Hf2O (P-3m1) / DFT (PBEsol) / Debye characteristic temperature from elastic data 376.7 K
ordered Rb2Zr0.5Ti0.5Bi2 (I222) / DFT (PBEsol) / Debye characteristic temperature from elastic data 97.51 K